Calculated properties

Calculations on Ti$_{3}$AlGeSi$_{4}$(001) surface [I4$_{1}$/amd, #141] with DFT (r2SCAN) yield an E$_{ads}$(H) from r2SCAN of -0.20 eV.
Calculations on Ti$_{3}$Cu$_{3}$O(111) surface [Fd$\bar{3}$m, #227] with DFT (r2SCAN) yield an E$_{ads}$(H) from r2SCAN of -1.22 eV.
With DFT (r2SCAN), we obtain for Rh$_{3}$Pt$_{4}$As$_{10}$P$_{4}$(100) surface [P2$_{1}$/c, #14] (slab: large) an E$_{ads}$(H) from r2SCAN of -0.60 eV, an E$_{ads}$(S) from r2SCAN of -0.71 eV and an E$_{ads}$(H) − E$_{ads}$(S) (r2SCAN) of 0.11 eV.
With DFT (r2SCAN), we obtain for Ni$_{8}$O$_{7}$(01$\bar{1}$5) surface [P$\bar{3}$m1, #164] (slab: large) an E$_{ads}$(H) from r2SCAN of -0.42 eV, an E$_{ads}$(S) from r2SCAN of -1.37 eV and an E$_{ads}$(H) − E$_{ads}$(S) (r2SCAN) of 0.95 eV.
With DFT (r2SCAN), we obtain for CoNi$_{3}$Ga$_{4}$(110) surface [Im$\bar{3}$m, #229] (slab: large) an E$_{ads}$(H) from r2SCAN of -0.25 eV, an E$_{ads}$(S) from r2SCAN of -1.25 eV and an E$_{ads}$(H) − E$_{ads}$(S) (r2SCAN) of 1.00 eV.
With DFT (r2SCAN), we obtain for Ni$_{4}$GeB(001) surface [Pnma, #62] (slab: large) an E$_{ads}$(H) from r2SCAN of -0.78 eV, an E$_{ads}$(Cl) from r2SCAN of -1.62 eV and an E$_{ads}$(H) − E$_{ads}$(Cl) (r2SCAN) of 0.84 eV.
With DFT (r2SCAN), we obtain for Ti$_{5}$Pt$_{2}$B$_{8}$(001) surface [Immm, #71] an E$_{ads}$(H) from r2SCAN of -0.78 eV, a r2SCAN-calculated adsorption energy E$_{ads}$ for OH of -0.47 eV and an E$_{ads}$(H) − E$_{ads}$(OH) (r²SCAN) of -0.31 eV.
With DFT (r2SCAN), we obtain for the (010) surface of MgMn3Au2Te12 [P21] (slab: large) an E$_{ads}$(H) from r2SCAN of 0.69 eV, a r2SCAN-calculated adsorption energy E$_{ads}$ for CO of -0.15 eV and an E$_{ads}$(H) − E$_{ads}$(CO) (r²SCAN) of 0.84 eV.
Calculations on the (001) surface of Cu6Se3S [Cmm2] (slab: large) with DFT (r2SCAN) yield an E$_{ads}$(H) from r2SCAN of 0.25 eV, a r2SCAN-calculated adsorption energy E$_{ads}$ for CO of -0.97 eV and an E$_{ads}$(H) − E$_{ads}$(CO) (r²SCAN) of 1.22 eV.
With DFT (r2SCAN), we obtain for the (001) surface of TmYBi2 [I41/amd] an E$_{ads}$(H) from r2SCAN of 0.79 eV, a r2SCAN-calculated adsorption energy E$_{ads}$ for CO of -0.78 eV and an E$_{ads}$(H) − E$_{ads}$(CO) (r²SCAN) of 1.57 eV.
Calculations on the (0001) surface of CsPd3S4 [P6/mmm] (slab: large) with DFT (r2SCAN) yield an E$_{ads}$(H) from r2SCAN of -0.05 eV, an E$_{ads}$(S) from r2SCAN of 0.66 eV and an E$_{ads}$(H) − E$_{ads}$(S) (r2SCAN) of -0.71 eV.
With DFT (r2SCAN), we obtain for Ni$_{2}$HfGa(110) surface [Fm$\bar{3}$m, #225] an E$_{ads}$(H) from r2SCAN of -0.86 eV, a r2SCAN-calculated adsorption energy E$_{ads}$ for NH$_{2}$ of -1.16 eV and an E$_{ads}$(H) − E$_{ads}$(NH$_{2}$) (r²SCAN) of 0.31 eV.
With DFT (r2SCAN), we obtain for CaPdBi(101) surface [Pnma, #62] (slab: large) an E$_{ads}$(H) from r2SCAN of -0.22 eV, a r2SCAN-calculated adsorption energy E$_{ads}$ for CO of -1.33 eV and an E$_{ads}$(H) − E$_{ads}$(CO) (r²SCAN) of 1.11 eV.
Calculations on WGeSi(001) surface [P4/nmm, #129] (slab: large) with DFT (r2SCAN) yield an E$_{ads}$(H) from r2SCAN of -0.22 eV, an E$_{ads}$(Cl) from r2SCAN of -0.84 eV and an E$_{ads}$(H) − E$_{ads}$(Cl) (r2SCAN) of 0.62 eV.
Calculations on the (001) surface of Zr2O3 [P-4m2] (slab: large) with DFT (r2SCAN) yield an E$_{ads}$(H) from r2SCAN of 0.51 eV.
Calculations on TaSe$_{3}$(10$\bar{1}$) surface [P2$_{1}$/m, #11] with DFT (r2SCAN) yield an E$_{ads}$(H) from r2SCAN of 0.47 eV.